We ran r2SCAN on an O atom (bonded to 2 In and 1 Ga; 3.47 Å from the defect) at interstitial H (charge +1; as a hydroxyl; nearest metals Ga at 2.3 Å, Ga at 2.5 Å, In at 2.7 Å, In at 3.1 Å and In at 3.3 Å) in a-In-Ga-O (cation ratio In:Ga = 2:1) (remark: such values missed their lab check; a learned potential made the glass; includes a lasting rearrangement of the glass) and found that its quadrupole coupling C_Q of ¹⁷O is 5.44 MHz and its field-gradient asymmetry η is 0.24.
When the polar Pca2₁ phase of Hf0.5Zr0.5O2 with 6.25 cat.% Ce (film orientation (001), biaxial strain -2%, alloy model: one Hf15Zr15Ce2O64 SQS, domain state: single, tensor axes: 1 = long axis, 3 = P direction from the fluorite reference) is calculated with LDA (remark: not checked against measurements), the elastic constant C44 is 91 GPa, the elastic constant C55 is 100 GPa and the elastic constant C66 is 145 GPa.
When the splitting of surface-bound SiHCl3 into adsorbed SiCl3 and one hydrogen adatom on the silicon-terminated (111) face of CoSi2 precovered with 9.0 chlorine atoms per square nanometer (slab area 1.12 × 10⁻¹⁴ cm² per cell) is calculated with RPBE//rev-vdW-DF2 (remark: the barrier may be too high, as the path starts above the reactants' lowest state; the surface itself rearranges; the layer rearranges into a higher form than its reference, and a lower one may exist; may include a further rebuilding of the surface), the energy of the transition state relative to the gas-phase reactant is 4.48 eV and the energy of the transition state less that on the clean surface, both relative to the gas is 3.54 eV.
When the gas-phase ion-pair formation e⁻ + AlBr3(NCMe) → AlBr3⁻ + MeCN⁺ + e⁻ (NCMe: acetonitrile) is calculated with CCSD(T)//ωB97X-D3(BJ) (remark: not checked against measurements), the thermochemical threshold energy at 0 K is 11.80 eV.